{"compound": "Zr3TiO8", "space_group": "I-42m, tetragonal", "method": "at 1064 nm, r²SCAN carried to HSE06's gap by Miller's rule", "largest nonlinear optical coefficient d at 1064 nm with all waves polarised in the same direction [pm/V]": 0.30, "powder SHG coefficient at 1064 nm [pm/V]": 0.22, "NLO FOM d²/n³ (phase-matched, 1064 nm) [pm²/V²]": 0.00}
{"compound": "cadmium sulphide", "space_group": "P6222, hexagonal", "method": "r²SCAN's bands fitted to HSE06's (with spin-orbit coupling)", "E_g used (HSE06+SOC, < 0 for band overlap) [eV]": 1.62}
{"compound": "Pd5InP", "space_group": "P4/mmm, tetragonal", "method": "DFT-r2SCAN", "V/N [Å3/atom]": 15.5}
{"compound": "SrLaMnSbO6", "space_group": "Pc, monoclinic", "method": "DFT-r2SCAN", "crystal density [g/cm3]": 6.28, "E_hull (compound itself excluded from the hull) [meV per atom]": 32, "cohesive energy [eV/atom]": 5.50}
{"compound": "NiSbAs", "space_group": "P213, cubic", "method": "r²SCAN+rVV10, harmonic", "1D u_rms(Sb) at 298 K (r2SCAN+rVV10) [angstrom]": 0.0732}
{"compound": "NiMnF6", "space_group": "R-3, rhombohedral", "method": "r²SCAN+U", "computed electronic band gap [eV]": 2.71}
{"compound": "Al2TeSe2", "space_group": "I41md, tetragonal", "method": "r²SCAN+rVV10", "computed electronic band gap [eV]": 2.87}
{"compound": "Sm2(CN2)3", "space_group": "R-3c, rhombohedral", "method": "DFT-HSE06", "formation energy [eV/atom]": -0.79}
{"compound": "SrBi3Fe3TiO12", "space_group": "R3, rhombohedral", "method": "r²SCAN+U", "r2SCAN+U full-QHA orientation-averaged linear expansion coefficient α_L(300 K) [×10⁻⁶ K⁻¹]": 8.9, "fraction of the positive contribution to thermal expansion canceled by modes with negative Grüneisen parameters at room temperature (r2SCAN+U) [%]": 3}
{"compound": "SmCu4P2", "space_group": "P42/mnm", "method": "DFT-r2SCAN", "crystal density [g/cm3]": 7.71, "E_hull (compound itself excluded from the hull) [meV per atom]": -7, "total density of states (TDOS) at E_F [per eV per atom]": 0.26}
{"compound": "zirconium diarsenide", "space_group": "Pnma, orthorhombic", "method": "DFT-r2SCAN", "incompressibility [GPa]": 117}
{"compound": "Ba8AgGa2", "space_group": "C2/m, monoclinic", "method": "r²SCAN+rVV10", "remark": "the magnetic order is undecided", "magnetic moment per atom [μB/atom]": 0.03}